Relaxed structures from a DFT study of randomly placed Pt atoms on Ni sites in NiSi2 (Fm-3m); 12.1 per 100 lattice sites, or 36% of the Ni sites

They can include metastable forms, forms that only their symmetry keeps from distorting, and reference structures, such as a clean host or a free molecule. Many lattices were held, and may come from another functional. Learned potentials proposed many of the starting structures, and made any amorphous part.

A periodic cell (44 Ni, 25 Pt and 138 Si atoms), relaxed in PBEsol with the lattice free:
207
Lattice="5.5196 -8.2963 8.268 -11.0922 -8.332 -2.7564 8.3015 -8.3025 -11.045" pbc="T T T"
Si -1.343 -15.392 -12.413
Ni 2.726 -13.88 -11.064
Ni 5.497 -11.122 -11.06
Ni 0.035 -16.661 -11.018
Pt -2.699 -13.846 -11.034
Si 1.31 -12.558 -9.756
Si 4.093 -12.48 -9.795
Si 4.107 -9.731 -9.792
Si -1.375 -17.999 -9.697
Si 1.409 -18.003 -9.69
Si 1.395 -15.259 -9.68
Si 4.047 -15.284 -9.733
Si 6.972 -9.779 -9.74
Si -4.074 -15.328 -9.615
Si -1.306 -15.333 -9.613
Si -1.249 -12.447 -9.638
Ni 0.018 -19.329 -8.331
Ni -2.729 -16.684 -8.284
Ni 2.76 -16.653 -8.325
Pt -5.596 -13.885 -8.303
Ni 0.023 -13.915 -8.304
Pt 5.521 -13.839 -8.327
Pt 2.654 -11.083 -8.31
Pt -2.759 -10.986 -8.257
Ni 8.321 -11.021 -8.306
Pt 5.531 -8.371 -8.311
Si -1.317 -17.977 -6.961
Si 1.394 -17.986 -6.954
Si -1.324 -15.318 -6.978
Si 1.366 -15.302 -6.983
Si 1.38 -20.629 -6.931
Si 4.127 -20.637 -6.91
Si 4.119 -17.989 -6.923
Si -4.162 -15.393 -6.92
Si 4.132 -15.377 -6.923
Si -1.268 -12.477 -6.933
Si 1.247 -12.496 -6.886
Si 6.895 -12.301 -6.939
Si 9.701 -12.309 -6.921
Si 1.288 -9.634 -6.854
Si 4.006 -6.951 -6.924
Si 6.811 -15.321 -6.833
Si -6.874 -12.399 -6.784
Si -4.257 -12.36 -6.835
Si 4.204 -12.367 -6.85
Si 4.113 -9.716 -6.804
Si 7.001 -9.738 -6.839
Si -4.241 -9.625 -6.796
Si -1.347 -9.599 -6.811
Ni 2.742 -19.308 -5.555
Ni 0.042 -16.658 -5.587
Pt -2.782 -13.858 -5.575
Ni 5.492 -16.691 -5.488
Pt 2.784 -13.854 -5.491
Pt 8.239 -13.794 -5.524
Ni -0.036 -11.036 -5.505
Ni 5.528 -11.015 -5.487
Ni -2.848 -8.323 -5.457
Ni 2.74 -8.349 -5.534
Ni -5.57 -11.025 -5.439
Si -1.317 -15.324 -4.251
Si 1.403 -20.624 -4.154
Si 4.14 -20.62 -4.192
Si -1.285 -17.972 -4.17
Si 1.395 -17.992 -4.181
Si 6.893 -18.029 -4.164
Si 1.384 -15.374 -4.161
Si -4.3 -15.221 -4.162
Si 9.765 -12.347 -4.238
Si -1.516 -9.757 -4.169
Si 1.423 -9.737 -4.193
Si 6.876 -9.626 -4.195
Si 1.448 -6.999 -4.165
Si 6.942 -20.725 -4.099
Si 9.572 -18.084 -4.105
Si 4.115 -18.014 -4.148
Si 4.181 -15.322 -4.07
Si 6.813 -15.293 -4.107
Si 9.582 -15.275 -4.072
Si 12.548 -15.306 -4.08
Si 6.768 -12.453 -4.109
Si -4.234 -12.418 -4.083
Si 4.214 -12.408 -4.08
Si -1.438 -12.336 -4.133
Si 1.38 -12.323 -4.147
Si -9.601 -9.668 -4.097
Si -6.946 -9.675 -4.118
Si -4.193 -9.688 -4.097
Si 4.149 -9.67 -4.149
Si 4.125 -7.057 -4.147
Si -4.215 -6.945 -4.102
Si -1.562 -6.924 -4.117
Si 1.412 -4.187 -4.124
Si -6.873 -12.379 -4.027
Ni 5.526 -19.36 -2.805
Ni 0.011 -19.319 -2.797
Ni 2.745 -16.678 -2.782
Ni 8.207 -16.631 -2.792
Pt -0.014 -13.851 -2.786
Ni -2.871 -11.095 -2.751
Ni 2.82 -11.024 -2.802
Ni -5.564 -8.345 -2.76
Ni 5.506 -8.325 -2.781
Pt -2.81 -16.58 -2.745
Ni 5.508 -13.889 -2.743
Ni -5.526 -13.829 -2.733
Pt 11.097 -13.807 -2.746
Ni -8.293 -11.025 -2.733
Pt 8.28 -11.042 -2.741
Ni -11.01 -8.409 -2.727
Pt -0.055 -8.344 -2.731
Ni -2.875 -5.55 -2.74
Pt 2.838 -5.57 -2.64
Si 4.212 -17.944 -1.466
Si 6.8 -17.93 -1.465
Si 4.167 -15.314 -1.452
Si 1.448 -12.376 -1.469
Si 4.177 -12.419 -1.453
Si 1.317 -20.69 -1.446
Si -1.278 -17.967 -1.384
Si 1.299 -17.919 -1.427
Si 1.361 -15.368 -1.388
Si 12.558 -15.3 -1.436
Si 6.874 -15.243 -1.392
Si 9.528 -15.24 -1.418
Si -4.184 -12.473 -1.358
Si -1.559 -12.48 -1.394
Si 6.819 -12.522 -1.357
Si -6.845 -12.366 -1.438
Si -6.913 -9.695 -1.367
Si -4.198 -9.675 -1.407
Si -1.588 -9.71 -1.371
Si 1.501 -9.708 -1.367
Si 4.147 -9.679 -1.413
Si 6.779 -9.671 -1.371
Si -4.23 -6.943 -1.404
Si -4.202 -4.188 -1.375
Si -4.235 -15.158 -1.303
Si 9.675 -12.44 -1.277
Si -9.648 -9.717 -1.337
Si -6.874 -7.015 -1.329
Si 4.249 -7.009 -1.277
Si -1.502 -6.863 -1.34
Si -1.49 -4.229 -1.349
Si -1.415 -15.205 -1.236
Si 1.356 -6.949 -1.25
Si 1.401 -4.144 -1.226
Ni -0.037 -16.597 0.046
Ni 5.518 -16.603 -0.026
Pt 2.753 -13.88 -0.026
Ni 8.237 -13.861 -0.046
Ni -2.818 -13.841 0.038
Pt -0.064 -11.107 0.009
Ni 5.454 -11.061 -0.039
Ni -5.498 -11.04 -0.033
Ni 2.822 -8.358 0.023
Ni -2.879 -8.288 -0.043
Ni -0.053 -5.531 -0.012
Si 6.874 -12.448 1.233
Si 9.674 -12.443 1.209
Si -1.427 -6.952 1.236
Si -4.12 -15.31 1.304
Si 6.937 -15.301 1.289
Si -4.119 -12.372 1.32
Si -6.91 -12.323 1.332
Si -1.581 -9.677 1.34
Si 6.774 -9.692 1.329
Si 4.221 -6.961 1.301
Si 1.359 -6.94 1.26
Si -1.33 -4.09 1.336
Si 1.303 -4.058 1.299
Si -1.357 -17.945 1.438
Si 4.088 -15.379 1.384
Si 1.296 -15.273 1.449
Si -1.411 -15.205 1.395
Si 4.113 -12.352 1.359
Si -4.184 -9.688 1.36
Si 1.489 -9.73 1.374
Si 4.134 -9.722 1.389
Si -1.488 -12.527 1.467
Si 1.357 -12.491 1.497
Ni -2.764 -16.619 2.726
Pt -5.536 -13.853 2.731
Pt 5.505 -13.881 2.724
Pt 8.321 -11.048 2.706
Pt -0.042 -8.362 2.734
Ni 5.509 -8.322 2.708
Pt 2.77 -5.48 2.665
Ni -0.027 -13.861 2.776
Ni 2.751 -11.107 2.767
Ni -2.826 -11.037 2.757
Si 4.135 -9.707 4.012
Si -4.151 -15.37 4.132
Si -1.347 -15.306 4.082
Si 1.321 -12.477 4.145
Si -1.367 -12.403 4.067
Si 1.352 -9.849 4.145
Si 6.917 -9.565 4.125
Si 4.186 -6.982 4.054
Si 1.368 -6.905 4.117
Si 3.997 -12.489 4.163
Si -1.476 -9.779 4.207
Pt -2.771 -13.857 5.503
Ni -0.039 -11.111 5.53
Pt 5.527 -11.066 5.548
Pt 2.741 -8.353 5.555
Si 4.14 -9.721 7.043

A periodic cell (44 Ni, 25 Pt and 138 Si atoms), relaxed in PBEsol with the lattice free:
207
Lattice="8.2739 8.2955 -5.5026 -11.0838 8.336 -2.7682 0.0002 8.321 13.7952" pbc="T T T"
Si -1.508 15.174 -6.958
Si -4.196 15.236 -6.894
Pt -0.056 11.115 -5.523
Ni -2.832 13.842 -5.55
Si 4.222 6.971 -4.226
Si 6.872 9.638 -4.169
Si 1.468 9.696 -4.155
Si -4.083 9.807 -4.203
Si 4.042 12.384 -4.205
Si -4.236 15.172 -4.233
Si -1.549 9.742 -4.12
Si 4.095 9.658 -4.131
Si -6.893 9.839 -4.141
Si -6.837 12.426 -4.07
Si -4.154 12.502 -4.139
Si -1.472 12.542 -4.076
Si 1.417 12.518 -4.083
Si -1.408 15.089 -4.123
Si 1.413 15.162 -4.073
Pt 2.855 5.493 -2.779
Pt -5.456 8.334 -2.783
Pt -0.071 8.34 -2.752
Ni 5.521 8.311 -2.809
Ni 2.738 11.08 -2.781
Ni -8.285 11.09 -2.738
Ni -2.811 11.178 -2.747
Ni -5.511 13.828 -2.743
Ni 0.026 13.827 -2.728
Pt -2.85 16.552 -2.713
Si 6.893 9.643 -1.494
Si -9.753 9.714 -1.468
Si 4.142 9.708 -1.523
Si -1.577 4.14 -1.376
Si -6.918 6.826 -1.428
Si -1.552 6.941 -1.375
Si 1.372 6.899 -1.391
Si 4.294 6.917 -1.365
Si -6.89 9.81 -1.384
Si 1.348 9.845 -1.374
Si -6.847 12.423 -1.437
Si -4.134 12.499 -1.368
Si -1.403 12.496 -1.385
Si 1.349 12.461 -1.375
Si 3.964 12.476 -1.363
Si 1.343 15.247 -1.382
Si 1.457 4.093 -1.306
Si -4.11 4.199 -1.312
Si -4.104 6.896 -1.314
Si -4.083 9.797 -1.334
Si -1.486 9.816 -1.337
Si -4.215 15.132 -1.269
Si -1.327 15.141 -1.314
Si -4.173 18.04 -1.254
Si -1.432 17.974 -1.235
Ni -2.829 2.696 0.026
Pt -0.096 5.515 0.025
Ni -5.524 5.554 -0.025
Pt -8.305 8.285 -0.039
Pt 2.778 8.334 0.011
Ni -2.792 8.38 0.012
Ni -5.488 11.101 -0.025
Ni -0.063 11.133 -0.015
Pt 5.537 11.098 -0.005
Ni -2.752 13.831 0.03
Pt -8.304 13.877 -0.041
Ni 2.677 13.892 -0.006
Ni -0.037 16.559 0.023
Ni -2.805 19.425 0.04
Ni -5.499 16.629 0.055
Si -4.24 7.026 1.292
Si -9.79 9.72 1.301
Si -9.775 12.395 1.276
Si -6.845 12.409 1.306
Si -4.079 12.407 1.311
Si 1.272 12.555 1.318
Si -4.053 15.299 1.327
Si -1.443 17.954 1.317
Si -1.458 3.993 1.379
Si 1.381 4.029 1.355
Si 4.307 6.924 1.376
Si 1.27 7.002 1.444
Si -1.432 7.088 1.381
Si -6.797 9.704 1.354
Si -4.169 9.706 1.364
Si -1.392 9.73 1.351
Si 1.222 9.75 1.365
Si -1.389 12.487 1.379
Si 4.105 12.617 1.366
Si -1.394 15.224 1.384
Si 1.346 15.225 1.395
Si 4.082 15.229 1.378
Si -6.927 15.364 1.389
Si 1.342 17.838 1.42
Si -4.088 17.975 1.367
Si -1.502 20.846 1.369
Si 4.231 9.643 1.487
Si 6.876 12.482 1.533
Ni -0.014 2.696 2.664
Pt -2.848 5.582 2.725
Ni -5.541 8.322 2.728
Ni -2.758 11.043 2.695
Pt -5.508 13.883 2.743
Ni -0.034 13.897 2.742
Ni -2.72 16.64 2.728
Ni -0.063 8.368 2.769
Pt -8.333 11.064 2.767
Pt 2.72 11.122 2.774
Ni 5.475 13.904 2.782
Ni 2.758 16.535 2.791
Pt -0.072 19.408 2.769
Ni -2.822 22.188 2.783
Si -1.324 4.105 4.001
Si -4.111 9.641 4.045
Si -1.398 12.482 4.005
Si -1.443 7.059 4.145
Si 1.368 7.06 4.119
Si -6.935 9.549 4.137
Si 4.151 9.603 4.145
Si -1.484 9.668 4.097
Si -4.065 12.394 4.073
Si 6.945 12.554 4.097
Si -7.038 15.267 4.134
Si -4.07 15.344 4.087
Si -1.327 15.305 4.077
Si 1.364 17.882 4.145
Si -4.031 18.047 4.113
Si -7.052 18.077 4.12
Si -4.261 7.005 4.19
Si 1.351 9.609 4.152
Si -6.983 12.537 4.212
Si 1.347 12.638 4.164
Si 4.095 12.634 4.177
Si 1.346 15.231 4.155
Si 4.103 15.23 4.183
Si 6.81 15.178 4.242
Si -1.448 17.962 4.228
Si -4.114 20.847 4.215
Si -1.499 20.837 4.204
Si -9.701 12.491 4.254
Pt 0.002 5.559 5.508
Ni -2.85 8.332 5.516
Ni 2.762 8.314 5.518
Pt -5.521 11.039 5.536
Pt -0.03 11.09 5.542
Pt 5.539 11.117 5.503
Ni -8.321 13.883 5.548
Ni -0.022 16.599 5.53
Pt -5.572 16.696 5.525
Ni -2.794 19.404 5.55
Pt 2.776 19.392 5.536
Ni -0.087 22.186 5.492
Pt -2.751 13.886 5.569
Ni 2.713 13.933 5.587
Ni 5.47 16.554 5.557
Si -1.451 17.962 6.837
Si -1.481 20.851 6.838
Si 1.489 6.929 6.914
Si -1.551 6.952 6.87
Si -1.556 9.712 6.907
Si 1.485 9.714 6.899
Si -6.913 12.582 6.9
Si 4.095 12.574 6.942
Si -9.718 15.165 6.915
Si -6.916 15.157 6.917
Si 4.127 15.232 6.932
Si 6.886 15.227 6.89
Si 1.337 15.254 6.916
Si 1.359 17.887 6.917
Si -6.926 18.211 6.91
Si -4.173 20.81 6.879
Si 1.327 20.905 6.88
Si -4.127 9.635 6.997
Si -4.166 12.461 7.031
Si 1.398 12.569 6.955
Si -4.182 15.283 7.013
Si -1.321 15.318 6.976
Si 4.158 17.906 6.962
Si -4.106 18.098 6.974
Si -1.397 12.467 7.055
Pt -0.038 8.304 8.275
Ni -2.807 11.085 8.334
Ni 2.769 11.151 8.25
Ni -5.541 13.866 8.291
Ni -0.029 13.884 8.312
Ni 5.568 13.867 8.26
Ni -2.778 16.647 8.269
Ni 2.75 16.593 8.287
Ni 8.221 16.582 8.296
Pt -8.306 16.666 8.291
Ni -5.495 19.466 8.282
Si -4.119 9.61 9.625
Si 1.433 9.792 9.592
Si 4.271 12.429 9.575
Si -4.126 12.542 9.61
Si -1.463 12.543 9.635
Si 1.357 12.486 9.561
Si -4.101 15.201 9.586
Si -1.468 15.21 9.61
Si 1.373 15.241 9.579
Si -1.538 9.675 9.693
Si -6.937 12.584 9.67
Si -9.786 15.231 9.7
Si -6.921 15.164 9.668
Ni -2.817 13.875 11.013
Pt -0.063 11.089 11.069
Si -1.488 9.602 12.472
Si 1.364 9.684 12.548

A periodic cell (44 Ni, 25 Pt and 138 Si atoms), relaxed in PBEsol with the lattice free:
207
Lattice="-2.7691 -13.7769 0.0075 -11.1278 2.77 -8.2822 5.5703 -2.7543 -13.8071" pbc="T T T"
Si -4.164 -1.478 -20.753
Si -6.953 -12.223 -20.704
Si -6.932 -9.608 -20.711
Si -6.942 -6.918 -20.706
Si -6.947 -4.186 -20.728
Pt -5.54 -13.749 -19.362
Ni -5.558 -2.8 -19.411
Ni -8.319 -10.901 -19.333
Ni -5.569 -8.299 -19.326
Pt -2.775 -5.489 -19.304
Si -6.939 -4.172 -18.097
Si -9.623 -12.277 -18.002
Si -6.924 -12.226 -17.988
Si -6.943 -9.596 -17.957
Si -4.135 -9.636 -17.998
Si -6.982 -6.93 -18.018
Si -4.136 -1.506 -17.994
Si -6.877 -1.446 -18.041
Si -4.073 -12.334 -17.907
Si -4.178 -7.027 -17.947
Si -4.175 -4.011 -17.938
Si -1.353 -6.895 -17.84
Si -1.359 -4.1 -17.814
Si -1.377 -1.329 -17.814
Ni -2.74 -13.712 -16.556
Ni -5.505 -10.969 -16.643
Ni -2.736 -8.294 -16.599
Ni -8.347 -8.213 -16.603
Pt -8.35 -2.798 -16.577
Pt -5.477 -0.018 -16.585
Pt -5.541 -5.494 -16.53
Ni 0.009 -5.488 -16.518
Ni -2.77 -2.74 -16.525
Si -6.915 -9.604 -15.36
Si -4.218 -12.436 -15.253
Si -1.38 -9.704 -15.323
Si -4.134 -9.641 -15.314
Si -1.297 -15.029 -15.219
Si -9.741 -12.392 -15.201
Si -6.767 -12.364 -15.202
Si -1.295 -12.437 -15.226
Si 1.41 -12.373 -15.182
Si 1.39 -9.811 -15.179
Si -9.733 -9.463 -15.188
Si -9.741 -6.864 -15.212
Si -7.091 -6.873 -15.18
Si -4.013 -6.897 -15.201
Si -1.434 -6.829 -15.233
Si 1.411 -6.792 -15.171
Si -1.435 -4.176 -15.217
Si 1.477 -4.174 -15.205
Si -1.435 -1.266 -15.24
Si -4.094 -4.071 -15.103
Si -6.855 -1.458 -15.116
Si -4.084 -1.43 -15.091
Si -6.945 -4.13 -15.04
Pt 0.011 -2.698 -13.859
Ni -5.552 -13.768 -13.773
Ni 0.061 -13.686 -13.791
Pt -2.794 -11.074 -13.782
Ni 2.811 -11.064 -13.78
Pt -8.282 -10.978 -13.831
Pt -5.52 -8.259 -13.813
Pt -0.029 -8.287 -13.828
Ni -8.411 -5.504 -13.811
Ni -2.757 -5.497 -13.81
Ni 2.839 -5.549 -13.809
Pt -8.402 -0.047 -13.793
Ni -5.491 -2.754 -13.741
Si -9.791 -9.535 -12.499
Si -7.026 -6.81 -12.491
Si -9.851 -4.202 -12.492
Si 1.457 -4.203 -12.504
Si -6.951 -4.145 -12.507
Si -1.376 -14.978 -12.432
Si 1.425 -14.982 -12.43
Si -9.646 -12.44 -12.369
Si -6.855 -12.419 -12.358
Si -1.3 -12.424 -12.351
Si 1.413 -12.35 -12.411
Si 1.453 -9.721 -12.394
Si -4.024 -6.904 -12.413
Si -1.515 -6.923 -12.409
Si 1.524 -6.921 -12.436
Si -9.808 -6.801 -12.439
Si 4.185 -4.243 -12.438
Si -4.068 -4.064 -12.449
Si -1.471 -4.1 -12.432
Si -9.913 -1.421 -12.423
Si -6.814 -1.382 -12.382
Si -4.135 -1.358 -12.401
Si -1.412 -1.286 -12.37
Si -4.229 -12.452 -12.329
Si -6.853 -9.688 -12.303
Si -4.162 -9.664 -12.276
Si -1.391 -9.653 -12.285
Ni 2.804 -8.331 -11.09
Pt 2.787 -2.706 -11.056
Ni -2.783 -13.731 -11.011
Pt -11.104 -10.993 -10.999
Ni -5.527 -11.041 -10.972
Ni 0.022 -10.999 -11.033
Ni -2.788 -8.313 -10.974
Pt -8.351 -8.218 -10.985
Ni -11.177 -5.522 -11.041
Pt -5.488 -5.522 -11.021
Pt -0.029 -5.545 -11.032
Pt -8.428 -2.798 -11.035
Ni -2.729 -2.692 -11.042
Ni -5.498 0.039 -11.038
Si -4.128 -12.36 -9.652
Si -1.467 -12.277 -9.721
Si 1.461 -12.3 -9.737
Si -1.378 -9.662 -9.651
Si 1.394 -9.652 -9.674
Si -12.513 -9.46 -9.655
Si 1.383 -7.074 -9.679
Si -3.993 -4.123 -9.668
Si 1.237 -1.363 -9.666
Si -6.944 -1.265 -9.707
Si -4.076 -1.282 -9.738
Si -1.39 -1.325 -9.677
Si -9.751 1.272 -9.664
Si -6.929 -12.366 -9.648
Si -6.869 -9.698 -9.596
Si -4.188 -9.639 -9.627
Si -4.108 -6.987 -9.575
Si -1.427 -6.997 -9.587
Si -9.836 -6.812 -9.608
Si -9.836 -4.223 -9.586
Si -7.041 -4.221 -9.582
Si -1.454 -4.087 -9.619
Si 1.315 -4.052 -9.598
Si -9.816 -1.344 -9.592
Si -6.857 1.355 -9.612
Si -9.725 -9.608 -9.495
Si -6.931 -6.884 -9.502
Pt -0.023 -13.699 -8.308
Ni -8.278 -11.001 -8.272
Ni -2.807 -10.952 -8.303
Ni -0.013 -8.348 -8.28
Ni -2.737 -5.577 -8.279
Pt -5.513 -2.729 -8.319
Ni -0.092 -2.743 -8.292
Ni -8.341 0.001 -8.329
Ni -2.748 0.078 -8.347
Ni -5.551 -8.305 -8.247
Ni -11.124 -8.187 -8.249
Ni -8.415 -5.549 -8.238
Ni -11.133 -2.788 -8.242
Si -6.846 -12.298 -6.952
Si -4.232 -12.276 -6.969
Si -9.655 -9.565 -6.963
Si -7.039 -6.984 -6.957
Si -4.085 -6.99 -6.951
Si -7.019 -4.198 -6.961
Si -4.092 -4.226 -6.959
Si -1.361 -4.226 -6.957
Si -9.772 -1.354 -6.983
Si 1.291 -1.409 -6.961
Si -6.996 -1.295 -6.962
Si -4.067 -1.266 -6.971
Si -1.414 -1.315 -7.025
Si -6.939 1.402 -7.039
Si -1.401 -12.208 -6.904
Si -6.938 -9.63 -6.863
Si -4.163 -9.639 -6.886
Si -1.4 -9.646 -6.916
Si 1.306 -6.983 -6.873
Si -9.751 -6.894 -6.862
Si -1.392 -6.949 -6.927
Si -9.811 -4.2 -6.917
Si 1.228 -4.176 -6.93
Ni -2.742 -8.315 -5.562
Ni -0.052 -5.592 -5.577
Pt -2.809 -13.676 -5.495
Ni -5.55 -10.955 -5.501
Ni 0.008 -10.924 -5.521
Ni -8.35 -8.27 -5.532
Pt -5.573 -5.596 -5.54
Pt -2.733 -2.751 -5.494
Pt -5.522 0.071 -5.499
Si -6.965 -9.633 -4.168
Si -4.141 -9.634 -4.164
Si -4.151 -7.064 -4.159
Si -1.358 -6.98 -4.213
Si -6.864 -12.287 -4.059
Si -1.373 -12.223 -4.115
Si -1.41 -9.62 -4.143
Si -7.004 -6.993 -4.095
Si -1.285 -4.193 -4.14
Si -4.249 -4.092 -4.071
Si 1.289 -1.433 -4.055
Si -4.246 -12.29 -4.049
Si -4.164 -1.348 -4.009
Si -1.392 -1.334 -3.988
Ni -5.561 -8.346 -2.798
Ni -2.791 -10.93 -2.746
Pt -2.769 -5.569 -2.742
Ni -0.049 -2.794 -2.708
Ni -2.789 0.043 -2.709
Si -4.216 -12.29 -1.42
Si -1.394 -9.628 -1.359
Si -1.46 -1.427 -1.419
Si -1.34 -6.97 -1.298
Si -1.334 -4.142 -1.301
Pt -2.795 -13.746 -0.019
